DFT results

Within r²SCAN with HSE06 band edges, a vacant aluminum site (Va_Al) in gallium aluminum nitride Ga₃AlN₄ (space group P4̄3m) is found to have a unpaired electrons (charge -2) of 1 and a unpaired electrons (charge -3) of 0.00.
Be on B's site in ScIn(BO3)2 (space group R-3) was studied in r²SCAN with HSE06 band edges (remark: further charges may be stable), where its unpaired electrons (charge 0) equals 1 and its unpaired electrons (charge -1) equals 0.00.